formula	space group	method	result
triclinic C₁₄H₁₂N₄O₂S	P1̄	r2SCAN+rVV10	electrons per atom (filled shells, N 2p) 3.2; band centre from the valence band top (filled shells, N 2p) -5.07 eV; electrons per atom (filled shells, S 3p) 3.7; band centre from the valence band top (filled shells, S 3p) -3.13 eV
triclinic LaI₄	P1̄	r2SCAN+rVV10	electrons per atom (filled shells, La 5d) 1.8; electrons per atom (filled shells, La 4f) 0.2; band centre from the valence band top (filled shells, La 4f) -0.94 eV; electrons per atom (filled shells, I 5p) 5.2; band centre from the valence band top (filled shells, I 5p) -1.50 eV
hexagonal Hf₆RhGa₂	P6̄2m	DFT (r2SCAN)	electrons per atom (filled shells, Hf 5d) 3.0; band centre from the Fermi level (filled shells, Hf 5d) -1.73 eV; electrons per atom (filled shells, Rh 4d) 8.2; band centre from the Fermi level (filled shells, Rh 4d) -3.47 eV; electrons per atom (filled shells, Ga 4s) 1.1; band centre from the Fermi level (filled shells, Ga 4s) -6.55 eV
tetragonal Ti₅SnSb₂	I4/mcm	DFT (r2SCAN)	electrons per atom (filled shells, Ti 3d) 3.0; band centre from the Fermi level (filled shells, Ti 3d) -1.48 eV; electrons per atom (filled shells, Sn 5s) 1.3; band centre from the Fermi level (filled shells, Sn 5s) -8.48 eV; electrons per atom (filled shells, Sn 5p) 3.2; band centre from the Fermi level (filled shells, Sn 5p) -3.58 eV
orthorhombic RbAu₂SbSe₄	I222	r2SCAN+rVV10	electrons per atom (filled shells, Sb 5p) 2.6; electrons per atom (filled shells, Se 4p) 4.6; band centre from the valence band top (filled shells, Se 4p) -2.77 eV
triclinic C₁₈H₃₈N₄O₈	P1̄	r2SCAN+rVV10	electrons per atom (filled shells, N 2p) 4.0; band centre from the valence band top (filled shells, N 2p) -5.80 eV
cubic NbMnCoRu	F4̄3m	DFT (r2SCAN)	electrons per atom (filled shells, Ru 4d) 7.4; band centre from the Fermi level (filled shells, Ru 4d) -2.86 eV
tetragonal CsGaH₄	P4₂/nmc	DFT (r2SCAN)	electrons per atom (filled shells, H 1s) 1.2; band centre from the valence band top (filled shells, H 1s) -1.23 eV
VSb3(PO4)6	P1	r2SCAN+U	electrons per atom (filled shells, P 3p) 1.0; band centre from the valence band top (filled shells, P 3p) -7.30 eV; electrons per atom (filled shells, O 2p) 4.9; band centre from the valence band top (filled shells, O 2p) -4.96 eV
monoclinic Ba₂ThTiS₆	C2/m	r2SCAN+rVV10	electrons per atom (filled shells, S 3p) 4.9; band centre from the valence band top (filled shells, S 3p) -1.91 eV
orthorhombic SrAu₅Al₃	Cmcm	DFT (r2SCAN)	electrons per atom (filled shells, Au 5d) 9.6; band centre from the Fermi level (filled shells, Au 5d) -5.25 eV; electrons per atom (filled shells, Al 3p) 2.5; band centre from the Fermi level (filled shells, Al 3p) -3.64 eV
DyAl	Pm-3m	DFT (r2SCAN)	electrons per atom (filled shells, Dy 5d) 2.3; band centre from the Fermi level (filled shells, Dy 5d) -2.25 eV; electrons per atom (filled shells, Al 3p) 2.1; band centre from the Fermi level (filled shells, Al 3p) -2.32 eV
tetragonal La₂CoO₄	I4/mmm	r2SCAN+U	electrons per atom (filled shells, La 5d) 1.2; band centre from the valence band top (filled shells, La 5d) -3.69 eV; electrons per atom (filled shells, La 4f) 0.2; band centre from the valence band top (filled shells, La 4f) -2.80 eV; electrons per atom (filled shells, Co 3d) 7.2; band centre from the valence band top (filled shells, Co 3d) -2.62 eV
monoclinic CoPt₈Cu₂	C2/m	DFT (r2SCAN)	electrons per atom (filled shells, Co 3d) 7.5; band centre from the Fermi level (filled shells, Co 3d) -2.86 eV; electrons per atom (filled shells, Pt 5d) 9.0; band centre from the Fermi level (filled shells, Pt 5d) -3.46 eV; electrons per atom (filled shells, Cu 3d) 9.7; band centre from the Fermi level (filled shells, Cu 3d) -2.34 eV
monoclinic (C₂H₁₀N₂)Br₂	C2/m	r2SCAN+rVV10	electrons per atom (filled shells, Br 4p) 5.7; band centre from the valence band top (filled shells, Br 4p) -0.42 eV
hexagonal ordered Ba₀.₅Ca₀.₅Ni₂Si	P6̄m2	DFT (r2SCAN)	electrons per atom (filled shells, Ba 5p) 6.0; band centre from the Fermi level (filled shells, Ba 5p) -13.91 eV; electrons per atom (filled shells, Ni 3d) 9.0; band centre from the Fermi level (filled shells, Ni 3d) -1.97 eV; electrons per atom (filled shells, Si 3p) 3.5; band centre from the Fermi level (filled shells, Si 3p) -3.45 eV
NiCr2S4	C2/m	DFT (r2SCAN)	electrons per atom (filled shells, Ni 3d) 8.5; band centre from the valence band top (filled shells, Ni 3d) -2.74 eV; electrons per atom (filled shells, Cr 3d) 4.8; band centre from the valence band top (filled shells, Cr 3d) -2.47 eV; electrons per atom (filled shells, S 3p) 4.7; band centre from the valence band top (filled shells, S 3p) -3.57 eV
triclinic C₃₆H₂₈Fe₃N₁₀S₂	P1̄	r2SCAN+rVV10	electrons per atom (filled shells, H 1s) 0.7; band centre from the valence band top (filled shells, H 1s) -7.31 eV; electrons per atom (filled shells, S 3p) 4.3; band centre from the valence band top (filled shells, S 3p) -2.57 eV
Sr2Ag4SnBi3	P-4m2	r2SCAN+rVV10	electrons per atom (filled shells, Bi 6s) 1.8; band centre from the Fermi level (filled shells, Bi 6s) -11.14 eV; electrons per atom (filled shells, Bi 6p) 4.1; band centre from the Fermi level (filled shells, Bi 6p) -2.65 eV
rhombohedral HfTi₂MnCo₈	R3m	DFT (r2SCAN)	electrons per atom (filled shells, Hf 5d) 3.3; band centre from the Fermi level (filled shells, Hf 5d) -2.86 eV; electrons per atom (filled shells, Ti 3d) 2.9; band centre from the Fermi level (filled shells, Ti 3d) -2.19 eV; electrons per atom (filled shells, Mn 3d) 5.6; band centre from the Fermi level (filled shells, Mn 3d) -2.80 eV
Sc3Ni7Ga2	R-3m	DFT (r2SCAN)	electrons per atom (filled shells, Ga 4p) 2.6; band centre from the Fermi level (filled shells, Ga 4p) -3.96 eV
Ba4Ru3NbO12	R-3m	DFT (r2SCAN)	electrons per atom (filled shells, O 2p) 5.0; band centre from the Fermi level (filled shells, O 2p) -4.26 eV
monoclinic V₈Ga₂Al	C2/m	DFT (r2SCAN)	electrons per atom (filled shells, V 3d) 3.9; band centre from the Fermi level (filled shells, V 3d) -1.57 eV; electrons per atom (filled shells, Ga 4s) 1.2; band centre from the Fermi level (filled shells, Ga 4s) -7.11 eV; electrons per atom (filled shells, Ga 4p) 2.7; band centre from the Fermi level (filled shells, Ga 4p) -2.88 eV
tetragonal RhPdSb	P4/nmm	DFT (r2SCAN)	electrons per atom (filled shells, Rh 4d) 8.5; band centre from the Fermi level (filled shells, Rh 4d) -2.65 eV; electrons per atom (filled shells, Pd 4d) 9.4; band centre from the Fermi level (filled shells, Pd 4d) -2.80 eV; electrons per atom (filled shells, Sb 5s) 1.6; band centre from the Fermi level (filled shells, Sb 5s) -10.23 eV